Simulation summary

We ran HSE06 on a (110) thin film of MgPdAuZn (~13 Å thick, outermost Au replaced by Pt) and found that its theoretical band gap is 0.00 eV. We ran HSE06 on the (11-20) surface of Ga2Al3As2Sb3 (space group R3m) (8.4 Å film) and found that its theoretical band gap is 1.41 eV. When PdNi5(11-20) (space group P-3m1, trigonal) (slab thickness = 7.6 Å) is calculated with PBEsol, the theoretical band gap is 0.00 eV. We ran LDA on a 2D sheet of RuSe2 (space group C2/m, monoclinic) (1-layer) and found that its theoretical band gap is 0.46 eV. Measurements on bulk RuSe2 (Pa-3) find a band gap of 0.9 eV. We ran r2SCAN on Ta12SnAu3 (space group Fm-3, cubic) and found that its theoretical band gap is 0.00 eV. We ran PBEsol on the (110) surface of V3Ru (space group Fm-3m) (8.4 Å film) and found that its theoretical band gap is 0.00 eV. We ran HSE06 on RuRh2Pd(110) (space group P4/mmm, tetragonal) (slab thickness = 7.6 Å) and found that its theoretical band gap is 0.00 eV. When a (110) thin film of Y2CuGa (with a thickness of about 7 Å) is calculated with SOGGA, the theoretical band gap is 0.00 eV. When CaAuAgIn(110) (space group F-43m, cubic) (slab thickness = 4.9 Å) is calculated with HSE06, the theoretical band gap is 0.00 eV. We ran HSE06 on RaCd2As2 (space group P-3m1, trigonal) and found that its theoretical band gap is 0.70 eV. When KCrS2(10-10) (space group P-3m1, trigonal) (slab thickness = 12.4 Å) is calculated with HSE06, the theoretical band gap is 1.87 eV. We ran HSE06 on the (11-20) surface of RuNi2Cu (space group P-6m2) (7.7 Å film) and found that its theoretical band gap is 0.00 eV. When a (100) film of Ag4Al3 (about 11 Å thick ({211} on the underlying cubic axes)) is calculated with PBEsol, the theoretical band gap is 0.00 eV. When InAl3P2Sb2(11-20) (space group P3m1, trigonal) (slab thickness = 10.4 Å) is calculated with LDA, the theoretical band gap is 1.02 eV. We ran HSE06 on Pt5In2Ga (space group Pbam, orthorhombic) and found that its theoretical band gap is 0.00 eV. We ran HISS on Sc6In2N(111) (space group Fm-3m, cubic) (slab thickness = 5.1 Å) and found that its theoretical band gap is 0.00 eV. We ran r2SCAN on YZrGe(001) (space group I4/mmm, tetragonal) (slab thickness = 7.9 Å) and found that its theoretical band gap is 0.00 eV. We ran PBEsol+DMFT on RhPtGe(110) (space group F-43m, cubic) (slab thickness = 4.1 Å) and found that its theoretical band gap is 0.00 eV. When ZrTi2Nb6(110) (space group C2/m, monoclinic) (slab thickness = 8.3 Å) is calculated with HSE12s+SOC, the theoretical band gap is 0.00 eV. We ran HSE06 on Mg2Cd2Te3S (space group Cm) and found that its theoretical band gap is 1.89 eV. We ran HISS on SrCuCo2F8(100) (space group Cmmm, orthorhombic) (slab thickness = 10.2 Å) and found that its theoretical band gap is 4.00 eV. When CrMn3Te8 (space group R-3m, rhombohedral) is calculated with HSE03, the theoretical band gap is 0.00 eV. When ScCo2(10-10) (space group P63/mmc, hexagonal) (slab thickness = 4.1 Å) is calculated with HSE03, the theoretical band gap is 0.00 eV. As measured, bulk ScCo2 (MgCu2 type, Fd-3m) has a band gap of 0 eV (a metal, no gap). We ran HSE06 on the (10-11) surface of RaSb2O6 (space group P-31m) (11.0 Å film) and found that its theoretical band gap is 4.14 eV. When the (001) surface of FePdSb4 (space group P21/c) (9.6 Å film) is calculated with HSE06, the theoretical band gap is 0.00 eV. We ran AM05 on Nb3CN2(001) (space group Immm, orthorhombic) (slab thickness = 18.8 Å) and found that its theoretical band gap is 0.00 eV. We ran r2SCAN on the (10-10) surface of Li2BaMg2Si2 (space group R-3m) (3.9 Å film) and found that its theoretical band gap is 0.00 eV. We ran HSE06 on the (110) surface of InGaAlP3 (space group Cmc21) (11.6 Å film) and found that its theoretical band gap is 2.31 eV. We ran optB88-vdW on Zr3TiO8 (space group Cm) and found that its theoretical band gap is 3.53 eV. We ran r2SCAN+SOC on Nb5Mo4Cu (space group P4/mmm, tetragonal) and found that its theoretical band gap is 0.00 eV. When ScAlTa2O8(010) (space group Cmmm, orthorhombic) (slab thickness = 10.1 Å) is calculated with HSEsol, the theoretical band gap is 3.65 eV. When a sheet of VSnPtSe6 (space group Cm) (2 layers) is calculated with HSEsol (remark: doubtful: the run may have ended in a false, metastable or unconverged electronic or spin state), the theoretical band gap is 0.00 eV.